Computed values

The band of the bend of OH bonded to two Hf (the highest in wavenumber of 3 such; 3 modes per cell) at the reacting site before the step O-H* + HfCl4 → O-HfCl3* + HCl on hydroxylated (001) surface of monoclinic HfO2 with 7.6 bridging OH groups per nm² (supercell cross-section 1.1 nm²) was studied in GGA-PBEsol (remark: not checked against measurements), where its IIR per cell (E ⊥ surface) equals 2.1 km/mol. The Co_i defect in α-GaN (most stable geometry for each charge state) was studied in DD-r2SCAN (remark: not checked against measurements), where its P_min (q = +2, EF at VBM), lowest principal value of the elastic dipole tensor Pij (P > 0 for expansion) equals 8.6 eV, its second-largest principal value of the elastic dipole tensor Pij at q = +2 with the Fermi level at the valence band edge (positive sign for expansion) equals 17.6 eV and its largest principal value of the elastic dipole tensor in charge state +2 with the Fermi level at the VBM (positive for lattice expansion) equals 17.6 eV. The mean line of the regular O atoms inside the amorphous SiO2 in a stack of SiO2/Ge(001) was studied in r2SCAN ΔSCF on HSE06 geometries (remark: one small model of the interface), where its O 1s binding energy relative to the Ge valence band maximum, calibrated to one experimental peak equals 532.36 eV. Within r2SCAN + T-matrix and Boltzmann transport, the Fe_B defect in zinc-blende BN (1×10^20 uncharged defects per cm³, each with 5 unpaired electrons) (remark: this method missed its lab check; leaves out scattering by the defect's spin or reorientation) is found to have an average phonon-defect scattering rate at 3 THz of 0.60 ns⁻¹, an average phonon-defect scattering rate at 4 THz of 2.7 ns⁻¹, an average phonon-defect scattering rate at 6 THz of 71 ns⁻¹, an average phonon-defect scattering rate at 8 THz of 450 ns⁻¹, an average phonon-defect scattering rate at 12 THz of 84 ns⁻¹ and an average phonon-defect scattering rate at 16 THz of 110 ns⁻¹. Al0.75Sc0.25N (wurtzite), Ga content 33.3% of cation sites (zero stress, single Al20Ga16Sc12N48 SQS, lowest-energy unconstrained switching path found, 48 f.u. reversed) was studied in HSE06 on r2SCAN+rVV10 geometries (remark: not checked against measurements), where its polarisation switching barrier equals 80.2 meV per formula unit. an O vacancy near the interface of Si2N2O on Si(001) (0.5 Å into the amorphous Si2N2O from interface 2, at a site bonded to 2 Si, Fermi level at the VBM of Si, against O2 molecules) was studied in HSE06 hybrid DFT (remark: one site in one model; not checked against measurements), where its defect formation energy E_f for q = 0 equals 3.78 eV. the dissociation of adsorbed CHOH into adsorbed HCO and H on the N/Ti-terminated TiN(100) surface was studied in harmonic transition-state theory on rev-vdW-DF2 (remark: this method missed its lab check on barriers), where its base-10 logarithm of the forward reaction rate constant in s⁻¹ at 200 °C equals 8.7, its base-10 logarithm of the forward reaction rate constant in s⁻¹ at 300 °C equals 9.4, its base-10 logarithm of the forward reaction rate constant in s⁻¹ at 400 °C equals 9.9 and its log10 of the reverse reaction rate per site in s⁻¹ at unit coverages and 300 °C equals 7.2. cyclo[CH(SiH)CHCHCHCH]* ⟶ cyclo[CH(Si)CHCHCHCH]* + H* on NiSi2(111) with Si termination was studied in harmonic transition-state theory on rev-vdW-DF2 (remark: this method missed its lab check on barriers), where its base-10 logarithm of the forward reaction rate constant in s⁻¹ at 200 °C equals 6.1, its base-10 logarithm of the forward reaction rate constant in s⁻¹ at 300 °C equals 7.3, its base-10 logarithm of the forward reaction rate constant in s⁻¹ at 400 °C equals 8.2 and its log10 of the reverse reaction rate per site in s⁻¹ at unit coverages and 300 °C equals 8.4. gaseous AlF3(SMe2) (name: (dimethyl sulfide)trifluoroaluminium) was studied in ωB97M-V without VV10//ωB97X-D3(BJ) (remark: not checked against measurements), where its mean static electronic polarisability equals 9.96 Å^3. the CH3NHCH2CH2 adsorbate on the Ni/Si-terminated NiSi(111) facet was studied in rev-vdW-DF2 (remark: this method missed its lab check), where its formation energy referenced to gas-phase CH4, NH3 and H2 equals 0.99 eV. Within r2SCAN ΔSCF on r2SCAN+rVV10 geometries, a Si atom (in C6H16NSi; bonded to 2 H and N, and to O of the surface) of reacted SiH3(NiPr2) (split into C6H16NSi (on O) and H (on Mo)) on (110) surface of molybdenum with a 2×1 superstructure of oxygen in threefold hollows at half-monolayer coverage (θ = 0.89 nm⁻²) (remark: not checked against measurements; other products may be lower) is found to have a Si 2p3/2 XPS chemical shift vs. Si bonded to 3 H and N in the free SiH3(NiPr2) molecule, corrected by adding the work function of the surface without the adsorbate of -0.04 eV, an initial-state part of the Si 2p3/2 shift (relative to Si bonded to 3 H and N in gaseous SiH3(NiPr2), after adding the adsorbate-free surface's work function) of 1.75 eV and a final-state (screening) part of the Si 2p3/2 shift (relative to Si bonded to 3 H and N in gaseous SiH3(NiPr2), after adding the adsorbate-free surface's work function) of -1.79 eV. Within rev-vdW-DF2 on r2SCAN+rVV10 geometries, one Ru atom on suspended single-layer 1T-PtS2 with a closest-spaced pair of V_S, one per face (remark: not checked against measurements; the empty opening is metastable; a trap on the path costs more to leave; assumes that the spin changes freely; leaving the opening costs more) is found to have an Eb for penetration through the sheet, from the landing site of 0.84 eV. Within r2SCAN meta-GGA, Cl migration by the vacancy mechanism in θ-Al2O3 (C2/m) (path: the lowest for long-range travel along one line, on O's site, paired with a vacancy of O, charge +3) (remark: not checked against measurements) is found to have a migration barrier at a hydrostatic volumetric strain of -1.5% of 2.385 eV, a migration barrier at a hydrostatic volumetric strain of +1.5% of 2.346 eV, an activation energy for migration under -2% biaxial strain in the (001) plane of 2.387 eV, an activation energy for migration under +2% biaxial strain in the (001) plane of 2.397 eV, a hopping barrier at ε = -1% under uniaxial stress σ ∥ [100] of 2.207 eV and a hopping barrier at ε = +1% under uniaxial stress σ ∥ [100] of 2.531 eV. Within transition-state theory on RPBE with r2SCAN+rVV10's prefactor, a ruthenium adatom on rhodium (100) (remark: the same calculation in r2SCAN+rVV10 missed its lab check on barriers; functionals disagree on its spin) is found to have an adatom hop rate per path along the easy diffusion direction at 25 °C of 0.00047 s⁻¹, an adatom hop rate per path along the easy diffusion direction at 100 °C of 0.68 s⁻¹, an adatom hop rate per path along the easy diffusion direction at 250 °C of 2800 s⁻¹ and an adatom hop rate per path along the easy diffusion direction at 400 °C of 280000 s⁻¹. Within PBE0-D3(BJ)//ωB97X-D3(BJ), the gas-phase dissociative ionization e⁻ + ZrMe(OMe) → ZrMe + OCH3⁺ (rearranged) + 2 e⁻ (remark: not checked against measurements; a ground state's spin is unsure) is found to have a thermodynamic threshold (T = 0 K) of 12.30 eV. a free-standing (101) film of 8 cation layers cut from tetragonal (P42/nmc) Hf0.5Zr0.5O2 (indexed on a 3.6 × 3.6 × 5.2 Å cell, Hf and Zr in alternate planes, bare) was studied in r2SCAN+rVV10 (remark: not checked against measurements), where its E_surf (mean of both faces) equals 1.51 J/m2, its energy with respect to the bulk monoclinic (P21/c) phase equals 360.2 meV per cation, its bulk energy of the parent phase with respect to monoclinic P21/c bulk equals 94.9 meV per cation and its magnitude of the vacuum-level offset between the two faces equals 0.02 eV.